{"compound": "the gas-phase reaction BHEt2 → BHEt + Et", "method": "PBE0-D3(BJ)", "B-C bond length to the leaving ligand in the reactant [Å]": 1.561, "Σ(Wiberg-Mayer bond orders) to the leaving ligand": 1.05, "relaxed bond force constant k_relaxed for the bond that dissociates [N/m]": 375, "Bader charge of the leaving ligand in the reactant [e]": -0.66, "electronic dissociation energy to frozen fragments [kJ mol⁻¹]": 476}
{"compound": "gas-phase reaction BH2(iBu) → BH2 + iBu", "method": "PBE0-D3(BJ)", "B-C bond length to the leaving ligand in the reactant [Å]": 1.548, "Σ(Wiberg-Mayer bond orders) to the leaving ligand": 1.08, "relaxed bond force constant k_relaxed for the bond that dissociates [N/m]": 384, "Bader charge of the leaving ligand in the reactant [e]": -0.65, "electronic dissociation energy to frozen fragments [kJ mol⁻¹]": 487}
{"compound": "gas-phase reaction BMe2(NH2) → BMe(NH2) + Me", "method": "PBE0-D3(BJ)", "B-C bond length to the leaving ligand in the reactant [Å]": 1.577, "Σ(Wiberg-Mayer bond orders) to the leaving ligand": 1.00, "relaxed bond force constant k_relaxed for the bond that dissociates [N/m]": 364, "Bader charge of the leaving ligand in the reactant [e]": -0.67, "electronic dissociation energy to frozen fragments [kJ mol⁻¹]": 486}
{"compound": "the gas-phase reaction BH2(iPr) → BH2 + iPr", "method": "PBE0-D3(BJ)", "B-C bond length to the leaving ligand in the reactant [Å]": 1.546, "Σ(Wiberg-Mayer bond orders) to the leaving ligand": 1.06, "relaxed bond force constant k_relaxed for the bond that dissociates [N/m]": 355, "Bader charge of the leaving ligand in the reactant [e]": -0.65, "electronic dissociation energy to frozen fragments [kJ mol⁻¹]": 464}